Simulation summary

Within DFT-PBEsol, YSnN2 (yttrium tin nitride) (R-3m) is found to have a second-order elastic constant C13 of 94.89 GPa, a second-order elastic constant C33 of 272.4 GPa, a second-order elastic constant C44 of 54.07 GPa, a Poisson's ratio (Voigt–Reuss–Hill average) of 0.289, a longitudinal wave speed cL in a polycrystal of 5.806 km/s and a transverse elastic wave velocity in the polycrystal of 3.160 km/s.

InNbO3 (indium niobium oxide) (R3m) was studied in TASK, where its calculated band gap Eg equals 1.22 eV.

Within DD-r2SCANH, ZnSiO3 (Amm2) is found to have a calculated band gap Eg of 7.09 eV.

Within HISS, TlBiS2 (thallium bismuth disulfide) (R3m) (at the lattice parameters of TlBiSe2) is found to have a calculated lowest direct bandgap of 1.748 eV. Measurements on unstrained TlBiS2 (R-3m) find a band gap of 0.4 eV.

Within rev-vdW-DF2, Pb4CGe3 (P-4m2) (+1.5% biaxial strain in the (001) plane) (remark: without LO-TO splitting) is found to have a top zone-centre optical mode of 341 1/cm.

Within DFT-PBEsol, the Ca-Au-In compound Ca2AuIn (P4/mmm) is found to have a heat of formation of -0.62 eV atom⁻¹.

Within PET-MAD-S 1.6 (machine-learned potential), Cu3PS4 (copper(I) tetrathiophosphate) (P-43m) is found to have a GH of 34.68 GPa, a Young's modulus (Voigt–Reuss–Hill average) of 91.33 GPa, a second-order elastic constant C11 of 111.1 GPa, a second-order elastic constant C12 of 68.93 GPa, a second-order elastic constant C44 of 48.42 GPa and a Poisson's ratio (Voigt–Reuss–Hill average) of 0.317.

Within DFT-PBEsol, ordered Sn0.4Si0.4Ge0.2 (Cm) is found to have an average volume per atom of 25.8 A^3/atom.